DFT results

Task: estimate the r2SCAN result for Nb2CAs MAX phase(10-10) surface (remark: on (10−10), with the saddle 0.11 eV below the gas).
Answer: DFT-r2SCAN reaction barrier for H2O dissociation starting from the free molecule and clean surface 0.00 eV

Q: What does r2SCAN give for hexagonal Mn3Ge(0001) surface (remark: on (0001), next to Mn)?
A: The DFT-r2SCAN reaction barrier for H2O dissociation starting from the free molecule and clean surface is 0.17 eV, the dissociation barrier of adsorbed H2O (r2SCAN) is 0.53 eV, the r2SCAN TS energy for H2O dissociation relative to the gas-phase molecule and clean surface is 0.17 eV and the EFS(H2O dissociation, adjacent fragments, r²SCAN) is -1.63 eV.

Task: estimate the r2SCAN result for monoclinic CaTm2Se4(111) surface [P2/m] (remark: on (111), with the saddle 0.32 eV below the gas).
Answer: DFT-r2SCAN reaction barrier for H2O dissociation starting from the free molecule and clean surface 0.00 eV

Task: estimate the r2SCAN result for the (121) surface of HfZr4TiSi4 [P4/m] (remark: on (121), with the saddle 1.21 eV below the gas).
Answer: DFT-r2SCAN reaction barrier for H2O dissociation starting from the free molecule and clean surface 0.00 eV